Q: What does r2SCAN+rVV10 give for MgCp2 adsorbed on hydroxylated hexagonal La2O3(0001), with 10.0 OH per nm² (coverage 0.83 per nm², intact) (remark: partly dissociated, with a bond stretched by over 18%; one of several forms of this termination; the surface is metastable, as it has a lower form; a bond of the surface opens)?
A: The d_min(Mg_ads-O_surf) is 2.00 Å, the largest Δr(Mg–C) upon adsorption is 1.121 Å and the largest C-C bond length change upon adsorption is -0.017 Å.

Q: What does PBEsol on HSE06 geometries give for the F_O-Nb_Zr complex in monoclinic ZrO2 (space group P2_1/c, monoclinic) (charge +1, spin 1/2, on the O site with 3 Zr at a mean 2.09 Å, about C1 symmetry, nucleus: Zr with 7 O at 2.05 to 2.29 Å, 3.37 Å from the atom with the most spin) (remark: hardly checked against measurements for such a metal; the isotropic part is numerically unsure by about 3 MHz; the isotropic part lacks core polarization)?
A: The ⁹¹Zr isotropic hyperfine coupling constant is -8.65 MHz.

Task: estimate the harmonic transition-state theory on optB88-vdW//rev-vdW-DF2 result for the reaction CH3CH2I* → CH2CH2I* + H* on Mo(110) precovered with 10.7 O per nm² (1.12 nm² cell) (remark: the same calculation in rev-vdW-DF2 missed its lab check on clean surfaces' barriers; the layer rearranges into a higher form than its reference, and a lower one may exist; the layer rearranges into a lower form than its reference; the layer has a lower arrangement that the search missed; the barrier may be too high, as the path starts above the reactants' lowest state; further bonds break past the saddle).
Answer: common logarithm of the rate constant of the back reaction in s⁻¹ per site, at 300 °C and unit coverages 5.8

Task: estimate the DD-PBE0 on HSE06 geometries result for vanadium replacing Mg in MgO (charge +1, spin 1, about D4h symmetry, nucleus: V with 6 O at 2.02 to 2.08 Å, part of the defect and with the most spin) (remark: transition-metal guests' couplings missed their lab check; the orbital term is left out, and may be large).
Answer: isotropic hyperfine constant a_iso of vanadium-51 -135 MHz and dipolar ⁵¹V hyperfine coupling T (A∥ = a_iso + 2T) 54.4 MHz

Task: estimate the r2SCAN+rVV10 result for the etch step (*Si)2(*SiH)SiH → the surface without it + SiH2(g) (SiH2 leaving, with its neighbour's H) on (2×1)-reconstructed Si(100) surface with each dimer atom capped by a single H (A_cell = 1.18 nm²) (remark: for the first to leave a perfect terrace).
Answer: ΔZPE (separated products minus reactants) -0.23 eV

Q: What does r2SCAN+rVV10 give for a gain peak (mostly the O-H stretch of weakly hydrogen-bonded OH bonded to Hf) in the infrared difference spectrum (after less before, reacting groups only, field normal to the surface, 20 cm-1 line width) of the step O-Hf(C5H5)(NMe2)(OH)* + H2O → O-Hf(C5H5)(OH)2* + HNMe2 (earlier: HfCp(NMe2)3 binds at O-H and loses NMe2 as HNMe2, then H2O replaces the grafted group's NMe2 with OH, releasing HNMe2) on (101)-oriented alpha-cristobalite SiO2 with 4.9 Q3 Si-OH surface sites per nm² (1.6 nm² per periodic cell) (remark: such values missed their lab check in r2SCAN+rVV10; the product may have lower forms)?
A: The harmonic frequency ω is 3707 1/cm.

Q: What does ωB97M-V//ωB97X-D3(BJ) give for Rh(Me-amd)(CO)2 + H2O → RhH(Me-amd)(OH)(CO)2 (oxidative addition, gas phase) (Me-amd: N,N'-dimethylacetamidinate) (remark: this method missed its lab check on transition metals' reaction enthalpies; a species has a lower, rearranged form)?
A: The ΔH_rxn at 298 K is 89.6 kJ/mol, the free enthalpy of reaction Δ_rG at 100 °C and 1 bar is 146.9 kJ/mol, the free enthalpy of reaction Δ_rG at 200 °C and 1 bar is 162.1 kJ/mol, the free enthalpy of reaction Δ_rG at 300 °C and 1 bar is 177.0 kJ/mol and the free enthalpy of reaction Δ_rG at 400 °C and 1 bar is 191.7 kJ/mol.

Q: What does transition-state theory on PBEsol with r2SCAN+rVV10's prefactor give for a single W adatom on Ag(100) (remark: the same calculation in r2SCAN+rVV10 missed its lab check on barriers)?
A: The hopping rate per path in the easiest direction at 25 °C is 0.061 s⁻¹, the hopping rate per path in the easiest direction at 100 °C is 33 s⁻¹, the hopping rate per path in the easiest direction at 250 °C is 42000 s⁻¹ and the hopping rate per path in the easiest direction at 400 °C is 2.2e+06 s⁻¹.